DFT results

[PBE0-D3(BJ)] gas-phase reaction ZnMe(dmp) → ZnMe + dmp, dmp: 3-dimethylaminopropyl: Zn-C distance to the leaving ligand in the reactant = 1.965 Å, Zn-N distance to the leaving ligand in the reactant = 2.345 Å, total Wiberg-Mayer bond order to the leaving ligand = 0.58, Bader charge on the leaving ligand in the reactant = -0.39 e, electronic dissociation energy to unrelaxed fragments = 369 kJ/mol
[PBE0-D3(BJ)] gas-phase reaction ZnMe(CF3) → ZnMe + CF3: Zn-C distance to the leaving ligand in the reactant = 1.982 Å, total Wiberg-Mayer bond order to the leaving ligand = 0.46, relaxed force constant of the bond that breaks = 203 N/m, Bader charge on the leaving ligand in the reactant = -0.52 e, electronic dissociation energy to unrelaxed fragments = 332 kJ/mol
[PBE0-D3(BJ)] the gas-phase reaction Zn(CF3)2 → Zn(CF3) + CF3: Zn-C distance to the leaving ligand in the reactant = 1.975 Å, total Wiberg-Mayer bond order to the leaving ligand = 0.49, relaxed force constant of the bond that breaks = 209 N/m, Bader charge on the leaving ligand in the reactant = -0.47 e, electronic dissociation energy to unrelaxed fragments = 309 kJ/mol
[PBE0-D3(BJ)] gas-phase reaction ZnEtCl → ZnCl + Et: Zn-C distance to the leaving ligand in the reactant = 1.925 Å, total Wiberg-Mayer bond order to the leaving ligand = 0.65, relaxed force constant of the bond that breaks = 227 N/m, Bader charge on the leaving ligand in the reactant = -0.30 e, electronic dissociation energy to unrelaxed fragments = 322 kJ/mol